compound, space group, system, functional, remark, defect formation energy [eV]
Zn5Se4Te, Imm2, "Li_i⁰ defect, 30-atom supercell, referenced to the pure elements", SCAN+rVV10, doubtful: it includes the strain energy of another functional's geometry, 0.59
Sc2Pd2Pb, P4/mbm, "Vac_Pb⁰ defect, 30-atom supercell, referenced to the pure elements", PET-MAD-S 1.6 (machine-learned potential), -, 2.33
Zr3Ti4As4, Immm, "Zr_i⁰ defect, 33-atom supercell, referenced to the pure elements", PBEsol, -, 2.59
In4GaP2As3, P1, "Vac_P⁰ defect (next to 1 Ga and 3 In), 30-atom supercell, referenced to the pure elements", r²SCAN, -, 2.96
C15 Mg2Th, -, "B_i⁰ defect, Mg-rich environment, 24 atoms per supercell", HSE06, doubtful: it includes the strain energy of another functional's geometry, 1.09
Zr2Ti3NbN6, Pm, "Zr_Ti⁰ defect (site 1 of 3), 24-atom supercell, referenced to the pure elements", r2SCAN+SOC, doubtful: it includes the strain energy of another functional's geometry, 0.11
SrCa2Zn2Si2, R-3m, "Sr_Ca⁰ defect, 28-atom supercell, referenced to the pure elements", PBEsol, -, 0.02
Au8Al, C2/m, "Vac_Au⁰ defect (site 1 of 3), Au-rich environment, 27 atoms per supercell", PET-MAD-S 1.6 (machine-learned potential), -, 0.35
La5Co2Ge, Fmmm, "Vac_Ge⁰ defect, 32-atom supercell, referenced to the pure elements", r2SCAN+rVV10, -, 2.69
Mo2SiGe3, Cm, "Vac_Mo⁰ defect (next to 8 Ge and 2 Si), 36-atom supercell, referenced to the pure elements", PET-MAD-S 1.6 (machine-learned potential), -, 2.98
Cu2Sb2Se5, -, "Vac_Sb⁰ defect in a sheet, 36-atom supercell, referenced to the pure elements", HSE06, doubtful: it includes the strain energy of another functional's geometry, 0.10
Cd3Zn2S5, Imm2, "Cd_i⁰ defect, 30-atom supercell, referenced to the pure elements", r²SCAN, -, 3.42